First-principles data

Within DFT-HSE06, Ni on Si's site in 3C-SiC in F-43m (3C polytype, charge +1, spin 1/2, about C3v symmetry, nucleus: C with 4 Si at 1.88 to 1.89 Å, 4.72 Å from the atom with the most spin, mean of 3 alike) is found to have a ¹³C isotropic hyperfine parameter a_iso of 9.38 MHz, a b(¹³C) (where A∥ = a + 2b) of 2.65 MHz, a spin density integrated over the atom's Voronoi cell of 0.023 electrons, a PAW-sphere s spin population of the atom of 0.002 electrons and a p-orbital spin population in the atom's PAW sphere of 0.013 electrons.
Within r2SCAN on HSE06 geometries, Tc at a substitutional site in C in Fd-3m, no. 227 (charge +1, spin 1, about Td symmetry, nucleus: C with 3 C at 1.51 Å and 1 Tc at 1.84 Å, 1.84 Å from the atom with the most spin, mean of 4 alike) (remark: in a test radical the isotropic part was over 25% off the all-electron value) is found to have a ¹³C isotropic hyperfine parameter a_iso of -12.6 MHz and a b(¹³C) (where A∥ = a + 2b) of 0.05 MHz.